Simulation summary

- KCu2Au3 (space group P6/mmm), (10-10) surface: r²SCAN+rVV10 work function 3.30 eV